Computed values

Ge-I, N(Ge)–V(Ge) complex, at the measured lattice, charge -2, spin 1/2, about Cs symmetry, nucleus: Ge with 3 Ge at 2.48 to 2.53 Å, with the most spin, mean of 2 alike
functional: DD-PBE0 on HSE06 geometries
remark: probably depends on the cell's size; sensitive to the k-mesh; the isotropic part lacks core polarization
isotropic ⁷³Ge hyperfine coupling a: -152 MHz
axial ⁷³Ge hyperfine coupling b (A∥ = a + 2b): -5.29 MHz